| crystal | symmetry | case | method | remark | density of states within about 0.2 eV of the Fermi level [states/eV per atom] |
|---|---|---|---|---|---|
| Mg4Pd2Ag3 | P-3m1 | (10-10) surface, 3.9 Å film | HSE06 | doubtful | 0.249 |
| CoMoNbTi(010) surface | Imm2 | d_slab = 8.5 Å | SCAN+rVV10 | - | 1.066 |
| InRuLa3 | - | film, in (10-10) orientation,, ca. 13 Å thick, in the ordered crystal's own setting, outermost La sites occupied by Y | GGA-PBEsol | - | 0.867 |
| Tl3Ca(111) surface | Pm-3m | d_slab = 5.5 Å | GGA-PBEsol | doubtful | 0.507 |